First-principles data

At the HSE level, triclinic Fe₁₁O₁₂ in P1̄, #2 shows a ΔHf of -1.6 eV/atom.
According to r2SCAN+rVV10, tetragonal Zn₇AgSr₂ in P4̄m2, #115 has a V/N of 20 Å³ per atom.
At the r²SCAN level, tetragonal NiAsO₄ in I4₁md, #109 shows a shear modulus of elasticity of 98 GPa and an elastic modulus (E) of 252 GPa.
At the HSE level, monoclinic C₆H₅ON₂Cl in P2₁/c, #14 shows a computed bandgap of 4.9 eV.
According to r²SCAN, monoclinic AlIn₁₅Ir₃₂B₃₂ in C2/m, #12 has a crystallographic density Dx of 13.65 g cm⁻³, an E_hull (compound itself excluded from the hull) of 23 meV per atom, a cohesive energy of 6.04 eV/atom and a density of states at the Fermi level of 0.34 per eV per atom.
According to r2SCAN (on a learned potential's structures, which DFT didn't relax again where its forces were small, with any size correction from that potential's own relaxations), trigonal Zn₂CaN₂ in P3̄m1, #164 (remark: here with no correction for the supercell's size) has an interstitial Cu migration barrier along the lowest-energy path of 0.521 eV.
At the r²SCAN level, a (101) slab of tetragonal PtSe in P4₂/mmc, #131 (remark: on (101), C next to Pt, O to Se) shows a r²SCAN barrier height Eb for dissociative chemisorption of gaseous CO₂ of 1.643 eV, a ΔE‡_diss(CO₂*, r²SCAN) of 1.92 eV, an energy of the CO₂ dissociation transition state with the r2SCAN functional of 1.64 eV and an EFS(CO₂ dissociation, adjacent fragments, r²SCAN) of 1.23 eV.
At the r²SCAN level, rhombohedral V₇Ta₆ in R3̄m, #166 shows a crystallographic density Dx of 11.83 g cm⁻³, an E_hull (compound itself excluded from the hull) of 20 meV per atom, a cohesive energy of 6.28 eV/atom and a density of states at the Fermi level of 1.06 per eV per atom.